Computed values

Formula, Space group, Case, Method, max. atomic spin moment ms [μ_B]
AgSmSe2, R-3m, on the lattice of NaSmSe2, r2SCAN, 5.139